| formula | system | method | remark | -1/-2 CTL referenced to the VBM of amorphous La2O3 [eV] |
|---|---|---|---|---|
| O-vacancy defect near the interface of an amorphous La2O3 film on amorphous HfO2 | distance to interface 1 = 4.9 Å, in a-La2O3, La coordination number 4 | r2SCAN | one site in one model; one charge is only metastable; the glass itself may hold the carrier; the same calculation in HSE06 missed its lab check | 3.82 |